DFT results

formula	symmetry	functional	remark	DOS within ~0.4 eV of E_F [states/eV per atom]
orthorhombic Zn5Ag2Ru	No. 69	r2SCAN+SOC	doubtful	0.346